Formula & Case & Functional & Remark & Nuclear quadrupole coupling constant C_Q of ¹⁷O [MHz] \\
\hline
amorphous phase of InGaZnO$_{4}$ (3 K/ps quench) & O atom (bonded to 2 In and 2 Zn at 1.94 to 2.20 Å), quenched structure 2, no defects & r²SCAN with semicore states & such values missed their lab check; a learned potential made the glass & -2.62 \\